Calculated properties

Calculations on the reaction Al(CH3)* → Al* + CH3* on Al/Rh-terminated RhAl(110) precovered with 15.8 Al per nm² (1.01 nm² cell) with r²SCAN+rVV10//rev-vdW-DF2 (remark: the same calculation in rev-vdW-DF2 missed its lab check on clean surfaces' barriers) yield a coverage-induced shift of the transition-state energy from its clean-surface value, both relative to the gas phase of 0.77 eV. Calculations on sulfur trapped by the silicon vacancy in TiSi (Pnma, #62) (S next to 7 Ti and 2 Si) with DFT (r2SCAN) yield a Bader charge on S of -1.50 e and a S Bader volume of 18.6 Å³. Calculations on the band of the symmetric C-H stretch of CH3 bonded to Si (3 modes per cell) at the reacting site before the step O-SiMe3* + MgCp2 → O-Mg(C5H5)* + Si(C5H5)Me3 (earlier: SiMe3(NMe2) binds at O-H and loses NMe2 as HNMe2) on Q³ α-cristobalite SiO2(101) surface (4.9 SiOH nm⁻²) (1.6 nm² cell) with r²SCAN+rVV10 (remark: not checked against measurements) yield an out-of-plane IR intensity per cell of 2.2 km/mol. Calculations on an O atom (bonded to 2 Si at 1.67 to 1.68 Å with an angle of 168°; 1.7 Å from the defect's centre; 2.5 Å into the amorphous SiO2 from the Si/SiO2 interface at the channel's upper face) at interstitial H (charge +1; 1.0 Å into the amorphous SiO2 from the Si/SiO2 interface at the channel's upper face) in a stack of ZrO2/SiO2 bilayer on (001) silicon with PBEsol ΔSCF on HSE06 geometries (remark: atoms' shifts narrowly missed their lab check; one small model of the interface) yield an O 1s CLS vs. the average BE in the interior of the defect-free a-SiO2 layer atop the channel of 0.77 eV, an O 1s initial-state shift relative to the mean line in the amorphous SiO2 atop the channel, without the defect of 1.05 eV and a final-state (screening) part of the O 1s shift relative to the mean line inside the amorphous SiO2 on the channel's upper face without the defect of -0.28 eV. Calculations on a vacancy on the O sublattice next to a Ca substitutional on Ga in beta-Ga2O3 (charge +2, spin 1/2, on the Ga site with 4 O at a mean 1.84 Å and the O site with 3 Ga at a mean 1.91 Å, about C1 symmetry) with PBEsol on HSE06 geometries yield a total spin population on the Ca atoms of 0.00 electrons, a total spin population on the Ga atoms of -0.02 electrons and a total spin population on the O atoms of 1.02 electrons. Calculations on the recoil ejection of Al from the surface of fluorinated α-phase Al2O3(0001), 15.3 bridging fluorine atoms per square nanometre (kick along the outward normal to the Al atom, which has 6 Al-O bonds to the surface and lies 2.89 Å below the highest atom, 1.37 nm² cell at 0 K) with PBEsol on r²SCAN geometries (remark: not checked against measurements) yield an unrelaxed removal energy of neutral Al (all atoms fixed) of 17.43 eV. Calculations on atomic I adsorbed on Ir(111) precovered with 1.9 hfac per nm² (1.61 nm² cell, hfac: hexafluoroacetylacetonate) with RPBE//rev-vdW-DF2 (remark: the same calculation in rev-vdW-DF2 missed its lab check on clean surfaces) yield an E_ads (negative if bound) of -2.05 eV. Calculations on the reaction CO* → C* + O* on Si-terminated TaSi2(10-12) precovered with 5.9 O per nm² (1.53 nm² cell) with optB88-vdW//rev-vdW-DF2 (remark: the same calculation in rev-vdW-DF2 missed its lab check on clean surfaces' barriers; the barrier may be too high, as the path starts above the reactants' lowest state; the surface itself rearranges) yield a coverage-induced shift of the transition-state energy from its clean-surface value, both relative to the gas phase of 0.29 eV. Calculations on the reaction H(surface) + 1/2 Br2(g) → Br(surface) + 1/2 H2(g) on H-terminated 4H-SiC(000-1) (one H per top C) with 9.2 H per nm² replaced by Br (0.98 nm² cell) with RPBE//r²SCAN+rVV10 (remark: r2SCAN+rVV10 missed its lab check on metals; a rebuilt layer, which a real surface needn't reach; on the hexagonally stacked one of this polytype's two terraces) yield an average ΔE of reaction over the coverage range from zero to the present coverage of 1.26 eV. With RPBE//r²SCAN+rVV10, we obtain for the removal of one surface atom as GeCl2(g) on H-terminated Ge(100)-(2×1), one H per dimer atom, with 4.7 HCl per nm² adsorbed (1.28 nm² cell) (remark: not checked against measurements; a rebuilt layer, which a real surface needn't reach; an upper bound) a removal energy of the most easily removed site found, with surface species providing any ligands of 0.14 eV. With binary-encounter-Bethe (BEB) theory on G0W0 levels//ωB97X-D3(BJ), we obtain for gaseous SnFBr2 (name: dibromofluorotin) (remark: not checked against measurements) an electron-impact ionisation rate coefficient for Maxwellian electrons at kT = 2 eV of 3.5e-16 m³/s, an electron-impact ionisation rate coefficient for Maxwellian electrons at kT = 3 eV of 3e-15 m³/s, an electron-impact ionisation rate coefficient for Maxwellian electrons at kT = 5 eV of 2e-14 m³/s and an electron-impact ionisation rate coefficient for Maxwellian electrons at kT = 10 eV of 9.8e-14 m³/s. With hybrid DFT (HSE06), we obtain for interstitial carbon near the interface between amorphous Al2O3 and the underlying amorphous InGaZn4O7 (5.7 Å into the amorphous InGaZn4O7 from interface 2, bonded to 3 O at charge +4, bonded to 1 In + 2 O at charge +2) (remark: one site in one model; a metastable level; the glass itself may hold the carrier; includes a wider rearrangement of the stack; not converged with the cell's size; its depth differs with its charge; this method missed its lab check; includes rebonding) a mass-weighted displacement ΔQ between charge states +3 and +2 of 31.5 amu^½ Å. With hybrid DFT (HSE06), we obtain for O in an interstitial position in MgZn7Se8 (F-43m, #216) (an ordered alloy) (remark: a further charge may be stable; a lower state may be missing; this method missed its lab check) a q_max (stable charge states) of 0.00 e and a lowest stable charge state q of -2 e. With HISS, we obtain for a Ge vacancy near the interface of HfO2 on Ge(001) (4.7 Å into the Ge from interface 1, the upper (001) face of Ge against HfO2, at a site bonded to 4 Ge) (remark: one site in one model; not converged with the cell's size; the same calculation in HSE06 missed its lab check) a U_eff (q = 0) of 0.27 eV, a U_eff (q = -1) of 0.11 eV, a U_eff (q = -2) of 0.53 eV and a U_eff (q = -3) of 0.37 eV. With r²SCAN on HSE06 geometries, we obtain for a Ca substitutional on Zr in monoclinic ZrO2 (P2_1/c, #14) (charge -1, spin 1/2, about C1 symmetry, nucleus: Zr with 7 O at 2.05 to 2.26 Å, 4.77 Å from the atom with the most spin) (remark: this charge is never the stable one; the isotropic part is numerically unsure by about 3 MHz; the isotropic part lacks core polarization; in a test radical the isotropic part was over 25% off the all-electron value) an isotropic component of the ⁹¹Zr hyperfine tensor of -1.31 MHz. With r²SCAN ΔSCF, we obtain for the nearest metal to an H on metal at an O vacancy holding one H (charge +1) in a-In-Ga-O (cation ratio In:Ga = 3:1) (remark: not checked against measurements; a learned potential made the glass; without the cell's charged background, about 0.2 eV higher per unit of positive charge; some sites include a lasting rearrangement of the glass) an avg. ΔBE(In 3d) (14 In sites, vs. mean In BE of the defect-free film) of 0.14 eV, a ΔEB(In 3d) relative to the In average in the defect-free film (minimum of 14 In sites) of -0.14 eV, a highest In 3d core-level shift among 14 In sites, relative to the mean In 3d binding energy of the defect-free film of 0.40 eV, an average In 3d BE shift for the 3 sites with 4 O and 1 H nearest neighbors (vs. the In mean in the defect-free film) of 0.23 eV and an average In 3d BE shift for the 10 sites with 5 O and 1 H nearest neighbors (vs. the In mean in the defect-free film) of 0.09 eV. Calculations on Ni(CH2CHCH2)2 adsorbed on Ni-terminated δ-Ni2Si(100) (axes b < a < c) precovered with 6.7 CH3 per nm² (1.05 nm² cell) with r²SCAN+rVV10//rev-vdW-DF2 (remark: the same calculation in rev-vdW-DF2 missed its lab check on clean surfaces) yield an E_ads (negative if bound) of -0.55 eV. Calculations on a Zn atom (bonded to 4 O; 2.86 Å from the defect) at an O vacancy holding two H (charge 0; as two H on metals; the missing O was bonded to 1 Ga and 3 Zn; nearest metals Ga at 1.6 Å, Zn at 2.1 Å, Zn at 2.2 Å, Zn at 3.0 Å and Zn at 3.5 Å) in a-Ga-Zn-O (cation ratio Ga:Zn = 1:5) with LAK on r²SCAN geometries (remark: such values missed their lab check; a learned potential made the glass; includes a lasting rearrangement of the glass) yield a ⁶⁷Zn NMR quadrupolar coupling parameter C_Q of 18.0 MHz. With hybrid DFT (HSE06), we obtain for a Sc substitutional on Al next to a B substitutional on Al in wurtzite AlN (P6_3mc, #186) (charge +1, spin 1/2, about Cs symmetry, nucleus: Sc with 4 N at 2.03 to 2.12 Å, part of the defect, 3.01 Å from the atom with the most spin) (remark: not checked against measurements) a ⁴⁵Sc quadrupolar coupling constant CQ of -11.6 MHz and an EFG asymmetry parameter η of 0.42. Calculations on the pre-reaction complex of the gas-phase ligand exchange WH2(O)F2 + SiH4 → WH3(O)F + SiH3F (singlet) with r²SCAN-D4//ωB97X-D3(BJ) (remark: not checked against measurements) yield a 298 K enthalpy referenced to the isolated reactants of -8.0 kJ mol⁻¹. Calculations on an Y substitutional on Hf next to a Nb substitutional on Hf in baddeleyite-type HfO2 (charge -1, spin 1/2, about C1 symmetry, nucleus: Hf with 7 O at 2.01 to 2.28 Å, 3.4 Å from the atom with the most spin) with hybrid DFT (HSE06) (remark: hardly checked against measurements for such a metal; the isotropic part lacks core polarization) yield an A_iso(¹⁷⁷Hf) of 5.84 MHz and a ¹⁷⁷Hf dipolar HFC A_dip (A∥ = A_iso + 2A_dip) of 0.50 MHz. With hybrid DFT (HSE06), we obtain for a Si dangling bond (backed by three Si) with Sb in place of the Si near the interface of Al2O3 on Si(001) (0.9 Å into the Si from interface 1, the upper (001) face of Si against Al2O3) (remark: one site in one model; shallow levels aren't counted) a thermodynamically stable charge state across the entire band gap of Si of 0.00 e. With DFT-LDA, we obtain for a bilayer of α-In2Se3-type Al2Te3 (fourfold side down) on α-In2Se3-type Al2Te3 (fourfold side up) midway between AcBbA BaAcB and AcBbA CbBaC stacking (sites lettered from the bottom, anions in capitals) (remark: not checked against measurements) an energy relative to AcBbA BaAcB stacking of 17.48 meV per unit cell and a vertical distance between the nearest atomic planes of adjacent layers of 3.528 Å. Calculations on an Ag substitutional on Y in YAl3N4 (Cm, #8) (an ordered alloy) with r²SCAN with HSE06 band edges (remark: a further charge may be stable) yield a q_max (stable charge states) of 2 e and a lowest stable charge state q of -2 e.